Computed values

DFT (r2SCAN) predicts that Cu3In2 [C2/m] has a min. NN distance for Cu of 2.467 Å.